{"compound": "Sn2CN4", "space_group": "Aea2", "system": "+1.2% uniaxial strain along [001]", "method": "r2SCAN meta-GGA", "lattice constant a [Å]": 6.239, "lattice constant b [Å]": 15.11, "lattice constant c [Å]": 5.707, "density [g/cm³]": 3.772, "mean distance to the nearest neighbour [Å]": 1.674, "shortest distance from N to its first shell of neighbours [Å]": 1.215}
{"compound": "MoSi2-type Ti2Zn", "measured": "a = 3.04, c = 10.7 Å (MoSi2 type)", "method": "r2SCAN meta-GGA", "lattice constant a [Å]": 3.024, "lattice constant c [Å]": 10.55, "density [g/cm³]": 5.548, "mean distance to the nearest neighbour [Å]": 2.747}
{"compound": "ZnSiN2", "space_group": "R-3m", "method": "DFT (PBEsol)", "lattice constant a [Å]": 2.821, "lattice constant c [Å]": 14.90, "density [g/cm³]": 5.893, "mean distance to the nearest neighbour [Å]": 1.986, "shortest distance from N to its first shell of neighbours [Å]": 1.916, "longest distance from N to its first shell of neighbours [Å]": 1.916}
{"compound": "InAlPAs", "space_group": "Pmm2", "method": "r2SCAN meta-GGA", "lattice constant a [Å]": 4.070, "lattice constant b [Å]": 4.097, "lattice constant c [Å]": 5.793, "density [g/cm³]": 4.258, "mean distance to the nearest neighbour [Å]": 2.455}
{"compound": "Mg4TaNbN6", "space_group": "Cm", "method": "r2SCAN meta-GGA", "lattice constant a [Å]": 5.953, "lattice constant b [Å]": 10.13, "lattice constant c [Å]": 5.241, "density [g/cm³]": 4.785, "mean distance to the nearest neighbour [Å]": 1.975, "β of the conventional cell [°]": 90.02}
{"compound": "CsNa2BiBr6", "space_group": "R3", "system": "-1.2% biaxial strain in the (0001) plane", "method": "r2SCAN meta-GGA", "lattice constant a [Å]": 7.574, "lattice constant c [Å]": 21.15, "density [g/cm³]": 4.112, "mean distance to the nearest neighbour [Å]": 2.957, "shortest distance from Na to its first shell of neighbours [Å]": 2.931, "longest distance from Na to its first shell of neighbours [Å]": 3.063}
{"compound": "Pb4SnTe5", "space_group": "R-3m", "method": "r2SCAN meta-GGA", "lattice constant a [Å]": 4.597, "lattice constant c [Å]": 56.34, "density [g/cm³]": 7.660, "mean distance to the nearest neighbour [Å]": 3.244}
{"compound": "Ba4P2O", "space_group": "Cmce", "system": "(001)-plane biaxial strain: -1%", "method": "r2SCAN meta-GGA", "lattice constant a [Å]": 7.099, "lattice constant b [Å]": 16.46, "lattice constant c [Å]": 7.569, "density [g/cm³]": 4.711, "mean distance to the nearest neighbour [Å]": 2.869, "shortest distance from O to its first shell of neighbours [Å]": 2.613}